Computed values

Within transition-state theory on optB88-vdW//r2SCAN+rVV10 (no better than guessing on published processes), the initial uptake of dicarbonyl(methylcyclopentadienyl)(nitrosyl)molybdenum with no inhibitor on (100)-oriented Cu$_{2}$O carrying 5.6 OH/nm² in bridge sites (simulating copper's native oxide) relative to an amorphous SiO$_{2}$ substrate carrying 4.1 OH/nm² (at 10 Pa precursor) (remark: r2SCAN+rVV10 missed its lab check on sticking probabilities; first steps on ideal surfaces, not a film's selectivity; one patch of a glass that a learned potential made; the slab has a lower form; this approach missed its lab check on selectivity) is found to have a log10 of the uptake rate on oxidised Cu over that on SiO$_{2}$ at 250 °C of 1.4 and a log10 of the uptake rate on oxidised Cu over that on SiO$_{2}$ at 350 °C of 1.1.